Calculations on a surface Hf atom (bonded to 6 O; 0.9 Å below the adsorbate-free surface's top heavy atom) beside reacted Si2H6 (split into H5Si2 (on Hf and O) and H (on Hf)) on bare monoclinic HfO2(001) (coverage 0.95 per nm²) with PBEsol ΔSCF on r²SCAN+rVV10 geometries (remark: its lab check passed, but had no case like this; the surface is metastable, as it has a lower form; other products may be lower; less sure for a transition metal in a compound) yield a Hf 4f7/2 binding energy shift relative to the substrate peak of -0.02 eV.
Calculations on an ordered monolayer of the phosphonic acid C11H23O3P (R-PO(OH)2 → RPO3H* + H*, R = undec-10-enyl, H* on a surface anion) on bare (101)-oriented anatase TiO2 substrate (3.45 molecules/nm², 2 per cell) with optB88-vdW on rev-vdW-DF2 geometries (remark: not checked against measurements) yield a reaction energy per molecule relative to the uncoated surface and gas-phase molecules (negative = favorable) of -3.42 eV.